Simulation summary

NbRu5Al4 (P4/mmm, #123) by hybrid DFT (HSE06) => DOS within ~0.2 eV of E_F 0.405 states/eV per atom, G_H 126.3 GPa, Young's modulus (Voigt–Reuss–Hill average) 320.6 GPa, C11 418.2 GPa, C12 145.3 GPa, C13 135.6 GPa